## ZnNiCo₂N (P4/mmm)
r2SCAN results
closest Co–N contact distance: 1.86 Å
closest Ni–N contact distance: 1.87 Å
closest Ni–Zn contact distance: 2.64 Å

## Zn₂ScY₂ (P4/mbm)
r2SCAN results
shortest Zn–Zn bond length: 2.83 Å
closest Y–Zn contact distance: 2.95 Å
closest Sc–Zn contact distance: 3.13 Å

## IrSr₅Ba₄ (I4/mmm)
r2SCAN results
closest Sr–Ir contact distance: 2.92 Å
closest Ba–Sr contact distance: 4.38 Å

## GaAu₂Mg₃Ca₂ (Cm)
r2SCAN results
closest Mg–Au contact distance: 2.72 Å
closest Au–Ga contact distance: 2.75 Å
closest Ca–Au contact distance: 2.99 Å

## Ba8PdN2 (C2/m)
r2SCAN+rVV10 results
closest Ba–N contact distance: 2.45 Å
closest Ba–Pd contact distance: 3.11 Å

## Au₃Ag₂ (P4/m)
r2SCAN results
shortest Au–Au bond length: 2.88 Å
shortest Ag–Ag bond length: 2.89 Å
closest Ag–Au contact distance: 2.89 Å

## SnNi₂Lu₆ (Immm)
r2SCAN results
shortest Ni–Ni bond length: 2.45 Å
closest Lu–Ni contact distance: 2.65 Å
closest Lu–Sn contact distance: 3.00 Å

## VTeF₂ (P2/c)
r2SCAN+U+rVV10 results
closest V–F contact distance: 2.08 Å
shortest Te–Te bond length: 2.92 Å

## SrRh12Si6 (R-3m)
r2SCAN results
closest Rh–Si contact distance: 2.34 Å
closest Sr–Rh contact distance: 3.40 Å

## MnMgB₄ (Cmmm)
r2SCAN results
shortest B–B bond length: 1.71 Å
closest Mn–B contact distance: 2.16 Å
closest Mg–B contact distance: 2.50 Å

## IrRh₂Mg₃Y₃ (P6̄2m)
r2SCAN results
closest Mg–Ir contact distance: 2.69 Å
closest Mg–Rh contact distance: 2.80 Å
closest Y–Ir contact distance: 2.96 Å

## Pd9CuAg2 (P4/mmm)
r2SCAN results
closest Pd–Cu contact distance: 2.70 Å
shortest Pd–Pd bond length: 2.70 Å
closest Pd–Ag contact distance: 2.77 Å

## VHfBa₂O₆ (I4/mmm)
r2SCAN+U results
closest V–O contact distance: 1.88 Å
closest Hf–O contact distance: 2.08 Å
closest Ba–O contact distance: 2.86 Å

## Li4TeS (P4/mmm)
r2SCAN results
closest Li–S contact distance: 2.56 Å
closest Li–Te contact distance: 2.73 Å

## CaMg₂Cl₆·12H₂O (R3̄)
r2SCAN+rVV10 results
closest O–H contact distance: 0.97 Å
closest Mg–O contact distance: 2.05 Å
closest H–Cl contact distance: 2.12 Å
closest Ca–Cl contact distance: 2.75 Å

## PtIr₅Sc₆ (Cmmm)
r2SCAN results
closest Sc–Ir contact distance: 2.78 Å
closest Sc–Pt contact distance: 2.80 Å

## Ir₃Ru₂Co (P2₁/m)
r2SCAN results
closest Ru–Ir contact distance: 2.62 Å
closest Co–Ir contact distance: 2.64 Å

## RhNi₂Ta₂ (P4/mbm)
r2SCAN results
shortest Ni–Ni bond length: 2.37 Å
closest Ta–Ni contact distance: 2.45 Å
closest Ni–Rh contact distance: 2.65 Å

## SnZnCd₂F₈ (Cmmm)
r2SCAN results
closest Zn–F contact distance: 2.04 Å
closest Cd–F contact distance: 2.22 Å
closest Sn–F contact distance: 2.30 Å

## SnGaRh₂Ca (P4/nmm)
r2SCAN results
closest Rh–Ga contact distance: 2.46 Å
closest Rh–Sn contact distance: 2.59 Å
closest Ca–Sn contact distance: 3.33 Å

## Ni₈CoFe₂ (C2/m)
r2SCAN results
shortest Ni–Ni bond length: 2.46 Å
closest Fe–Co contact distance: 2.47 Å

## Pd8CuAg2 (C2/m)
r2SCAN results
closest Pd–Cu contact distance: 2.70 Å
shortest Pd–Pd bond length: 2.70 Å
shortest Ag–Ag bond length: 2.78 Å

## Sr6PdBi2 (P-62m)
r2SCAN+rVV10 results
closest Sr–Pd contact distance: 3.25 Å
closest Sr–Bi contact distance: 3.43 Å

## Y₄BSe₃ (Cmmm)
r2SCAN results
closest Y–B contact distance: 2.60 Å
closest Y–Se contact distance: 2.86 Å